formula & space group & system & theory & remark & result \\
\hline
rhombohedral zirconium titanium telluride (Zr$_{2}$TiTe$_{6}$) & R-3 & - & BEEF-vdW & - & D(E) averaged from about 0.4 eV below to about 0.4 eV above E$_{F}$ 0.473 states/eV per atom \\
La4Cu3Ge & Pmm2 & - & optB88-vdW & - & D(E) averaged from about 0.4 eV below to about 0.4 eV above E$_{F}$ 1.052 states/eV per atom \\
orthorhombic BaAu$_{2}$ZnIn intermetallic & F222 & - & HSE12s & - & D(E) averaged from about 0.4 eV below to about 0.4 eV above E$_{F}$ 0.470 states/eV per atom \\
PdTe3Se2 & P2/m & - & v2-sregTM & - & D(E) averaged from about 0.4 eV below to about 0.4 eV above E$_{F}$ 0.392 states/eV per atom \\
triclinic Sc$_{4}$Co intermetallic & P-1 & - & LDA & - & D(E) averaged from about 0.4 eV below to about 0.4 eV above E$_{F}$ 1.245 states/eV per atom \\
cubic yttrium tin antimonide (Y$_{3}$SnSb$_{4}$) & Pm-3m & - & r2SCAN+rVV10 & - & D(E) averaged from about 0.4 eV below to about 0.4 eV above E$_{F}$ 0.281 states/eV per atom \\
orthorhombic Fe$_{3}$Sn$_{2}$Pb intermetallic & Amm2 & - & r2SCAN & - & D(E) averaged from about 0.4 eV below to about 0.4 eV above E$_{F}$ 0.527 states/eV per atom; spin polarization ratio near the Fermi energy -16.92 %; largest normal-mode wavenumber at the simulation cell's Brillouin-zone center 251.8 cm⁻¹; maximum site-projected spin moment 2.702 μ_B; energy relative to the composition-weighted average of FeSn and FePb in their P6/mmm forms 15.96 meV/atom \\
La3RuBi & R3m & - & HSEsol+SOC & - & D(E) averaged from about 0.4 eV below to about 0.4 eV above E$_{F}$ 0.691 states/eV per atom \\
SnPb2Si & R3m & - & HISS & - & D(E) averaged from about 0.4 eV below to about 0.4 eV above E$_{F}$ 0.093 states/eV per atom \\
hexagonal PtPb intermetallic & P6$_{3}$/mmc & - & r2SCAN & - & D(E) averaged from about 0.4 eV below to about 0.4 eV above E$_{F}$ 0.452 states/eV per atom; largest normal-mode wavenumber at the simulation cell's Brillouin-zone center 160.9 cm⁻¹ \\
orthorhombic Sr$_{2}$Ru$_{4}$Si$_{3}$Ge & Amm2 & - & PBEsol & doubtful: it relaxed to a cell whose proportions differ from the given one's by over 8% & D(E) averaged from about 0.4 eV below to about 0.4 eV above E$_{F}$ 0.437 states/eV per atom; polycrystalline shear modulus in the Voigt-Reuss-Hill approximation 65.55 GPa; VRH Young's modulus 158.8 GPa; largest normal-mode wavenumber at the simulation cell's Brillouin-zone center 410.4 cm⁻¹; energy relative to the composition-weighted average of SrRu$_{2}$Ge$_{2}$ and SrRu$_{2}$Si$_{2}$ in their I4/mmm forms -3.156 meV/atom; Hill-averaged Poisson ratio 0.211 \\
YAlHfN2 & C2/m & - & optB88-vdW & - & D(E) averaged from about 0.4 eV below to about 0.4 eV above E$_{F}$ 0.413 states/eV per atom \\
trigonal Sn$_{2}$Ge$_{9}$Pb & P3m1 & - & HSEsol+SOC & - & D(E) averaged from about 0.4 eV below to about 0.4 eV above E$_{F}$ 0.046 states/eV per atom \\
monoclinic Zr$_{4}$Co$_{4}$ZnAg intermetallic & C2/m & - & HISS & - & D(E) averaged from about 0.4 eV below to about 0.4 eV above E$_{F}$ 0.459 states/eV per atom \\
orthorhombic Ti$_{6}$HfNb$_{2}$In$_{3}$ intermetallic & Cmmm & -1.2% isotropic strain within the (001) plane & TASK & - & D(E) averaged from about 0.4 eV below to about 0.4 eV above E$_{F}$ 0.948 states/eV per atom \\
hexagonal Ti$_{2}$NbC$_{2}$Si & P-6m2 & - & r2SCAN+D3(BJ)-ATM & - & D(E) averaged from about 0.4 eV below to about 0.4 eV above E$_{F}$ 0.364 states/eV per atom \\
hexagonal magnesium tantalum aluminum boride (Mg$_{2}$TaAlB$_{8}$) & P6/mmm & - & LDA (VWN) & - & D(E) averaged from about 0.4 eV below to about 0.4 eV above E$_{F}$ 0.151 states/eV per atom \\
monoclinic SbAsP$_{2}$ & Cm & - & rVV10 & - & D(E) averaged from about 0.4 eV below to about 0.4 eV above E$_{F}$ 0.171 states/eV per atom; largest normal-mode wavenumber at the simulation cell's Brillouin-zone center 363.9 cm⁻¹; energy relative to the composition-weighted average of AsP and SbP in their P-3m1 forms 7.806 meV/atom \\
rhombohedral strontium phosphide (Sr$_{2}$P) & R-3m & - & rVV10 & - & D(E) averaged from about 0.4 eV below to about 0.4 eV above E$_{F}$ 0.569 states/eV per atom \\
orthorhombic strontium manganese tin germanide (Sr$_{2}$Mn$_{2}$SnGe) & Imma & - & TASK & not the ground state & D(E) averaged from about 0.4 eV below to about 0.4 eV above E$_{F}$ 0.360 states/eV per atom; spin polarization ratio near the Fermi energy -31.70 %; maximum site-projected spin moment 4.214 μ_B \\
monoclinic ReMo$_{2}$S$_{5}$Te & Cm & - & rev-vdW-DF2 & - & D(E) averaged from about 0.4 eV below to about 0.4 eV above E$_{F}$ 0.489 states/eV per atom \\
monoclinic SrCaZn$_{4}$Bi$_{4}$ intermetallic & C2/m & - & HSE06 & - & D(E) averaged from about 0.4 eV below to about 0.4 eV above E$_{F}$ 0.050 states/eV per atom; largest normal-mode wavenumber at the simulation cell's Brillouin-zone center 165.4 cm⁻¹; energy relative to the composition-weighted average of CaZn$_{2}$Bi$_{2}$ and SrZn$_{2}$Bi$_{2}$ in their P-3m1 forms 2.834 meV/atom \\
TaNb2Mo3 & P4/mmm & - & PBEsol & - & D(E) averaged from about 0.4 eV below to about 0.4 eV above E$_{F}$ 0.711 states/eV per atom \\
PdB2O4 & C2/c & on the lattice of ZnB2O4 & PBEsol & - & D(E) averaged from about 0.4 eV below to about 0.4 eV above E$_{F}$ 0.354 states/eV per atom \\
monoclinic barium strontium copper oxide (Ba$_{2}$SrCu$_{3}$O$_{6}$) & C2/m & biaxially strained by +2.4% in the (100) plane, cell otherwise fixed & HSE06 & - & D(E) averaged from about 0.4 eV below to about 0.4 eV above E$_{F}$ 0.155 states/eV per atom; E(ε) − E(0) 13.85 meV/atom; mean in-plane normal stress in the tension-positive convention 6.020 GPa \\
orthorhombic Mg$_{2}$Hf$_{5}$Zr$_{3}$Zn$_{2}$ intermetallic & Imm2 & - & HSEsol & - & D(E) averaged from about 0.4 eV below to about 0.4 eV above E$_{F}$ 0.560 states/eV per atom \\
tetragonal barium indium gallium oxide (Ba$_{6}$InGaO$_{10}$) & I-42m & +3% isotropic strain within the (001) plane & PBEsol & - & D(E) averaged from about 0.4 eV below to about 0.4 eV above E$_{F}$ 1.095 states/eV per atom; E(ε) − E(0) 9.490 meV/atom; mean in-plane normal stress in the tension-positive convention 2.699 GPa \\
C15 TiCo$_{2}$ & Fd-3m & - & HSE06 & - & D(E) averaged from about 0.4 eV below to about 0.4 eV above E$_{F}$ 0.893 states/eV per atom \\
orthorhombic TiGeTe$_{4}$ & P2$_{1}$2$_{1}$2 & - & HSE12+SOC & - & D(E) averaged from about 0.4 eV below to about 0.4 eV above E$_{F}$ 0.294 states/eV per atom \\
orthorhombic YAgGa$_{2}$Al intermetallic & F222 & - & WC & - & D(E) averaged from about 0.4 eV below to about 0.4 eV above E$_{F}$ 0.233 states/eV per atom \\
Nb8Ni3Ru & C2/m & -3% biaxial strain in the (001) plane & HSE06 & - & D(E) averaged from about 0.4 eV below to about 0.4 eV above E$_{F}$ 0.740 states/eV per atom; E(ε) − E(0) 24.96 meV/atom; mean in-plane normal stress in the tension-positive convention -8.406 GPa \\
orthorhombic ScHf$_{4}$Ti intermetallic & Amm2 & - & r2SCAN+SOC & - & D(E) averaged from about 0.4 eV below to about 0.4 eV above E$_{F}$ 0.835 states/eV per atom; energy relative to the composition-weighted average of ScTi$_{5}$ and ScHf$_{5}$ in their P-62m forms 15.07 meV/atom \\